Calculated properties

[PBEsol] KNO3 [R3m] (remark: without LO-TO splitting): highest zone-center phonon frequency = 1381 cm-1